Simulation summary

At the level of a mean-field microkinetic model on rev-vdW-DF2 (worse than guessing on published processes), thermal atomic layer deposition of iridium from [Ir(C2H4)2(acac)] and HCOOH on the Ir(100) surface (doses: 10 Pa for 2 s then 100 Pa for 10 s, with 5 s purges, acac: acetylacetonate) (remark: this model missed its lab check; the precursor already loosens a ligand as it lands; the model has no sink for the precursor's carbon, so any that stays limits growth; no growth of Ir, with solid C favoured; that may be false, as this functional puts deposition too far uphill) shows a net Ir growth per cycle (100 °C) of 0.00 atoms/nm² and a net Ir growth per cycle (200 °C) of 0.013 atoms/nm².